DFT results

With PBE, we obtain for the (110) surface of Hf2Au (I4/mmm) (6.8 Å film) an electronic density of states near the Fermi level (within about 0.2 eV) of 1.502 states/eV per atom. Calculations on monoclinic TiHfGe₂Si₂(100) (C2) (6.5 Å thick layer) with PBEsol yield a work function of 4.21 eV. Calculations on monoclinic AgKO₂(010) (P2₁/c) (3.7 Å thick layer) with HSE06@PBE yield a calculated E_g of 2.96 eV. Calculations on WHf2MoS5Se3 (Pm) with optB88-vdW yield a ΔH_f of -1.10 eV per atom.